We ran PBEsol on HSE06 geometries on a Si vacancy (charge 0; 8.6 Å into the Si from the interface; nearest its centre are Si at 2.0 Å, Si at 2.0 Å and Si at 2.1 Å) in a stack of SiO₂ on (110) silicon (remark: atoms' shifts narrowly missed their lab check; one small model of the interface) and found that its average initial-state Si 2p BE shift due to the defect for 5 atoms 3.9 Å from its center is -0.07 eV and its initial-state Si 2p XPS shift produced by the defect at a single atomic site 4.4 Å from its center is -0.01 eV.
We ran PBEsol on HSE06 geometries on Si on C's site (charge +1; spin moment 1 μB; 0.4 Å into the 4H-SiC from the interface at the C face (000-1) of 4H-SiC; nearest its centre are Si at 0.0 Å, Si at 2.2 Å and Si at 2.2 Å) in a stack of SiO₂ on 4H-SiC(0001) and (000-1) (remark: atoms' shifts narrowly missed their lab check; one small model of the interface) and found that its defect-induced initial-state Si 2p binding-energy shift for one atom 2.2 Å from the defect center (lower-valued of 2 site types at that distance) is 0.03 eV, its initial-state Si 2p BE shift due to the defect for the atom with the higher of 2 distinct values 2.2 Å from its center is 0.38 eV, its defect-induced initial-state Si 2p binding-energy shift for one atom 2.3 Å from the defect center (lower-valued of 2 site types at that distance) is 0.22 eV, its initial-state Si 2p BE shift due to the defect for the atom with the higher of 2 distinct values 2.3 Å from its center is 0.37 eV, its defect-induced initial-state O 1s binding-energy shift for one atom 3.0 Å from the defect center (lower-valued of 2 site types at that distance) is 0.41 eV and its initial-state O 1s BE shift due to the defect for the atom with the higher of 2 distinct values 3.0 Å from its center is 0.58 eV.